First-principles data

GFN1-xTB (tight binding) run on NbMoS4, ultrathin sheet finished: density of states within about 0.2 eV of the Fermi level = 0.850 states/eV per atom
DFT (LDA) run on A15 Zr3Sn finished: formation energy = -0.4 eV per atom
DFT-PBE run on SiGe (R-3m), -1% uniaxial strain along [11-20] finished: lattice constant c = 19.44 Å, density = 3.807 g/cm³, mean distance to the nearest neighbour = 2.392 Å, shortest distance from Ge to its first shell of neighbours = 2.422 Å, longest distance from Ge to its first shell of neighbours = 2.493 Å, mean transverse strain = 0.191 %
CHGNet 0.3.0 (machine-learned potential) run on Sr2MnSnO6 (P4/mmm, no. 123) (remark: not the ground state) finished: volume = 13 Å³ per atom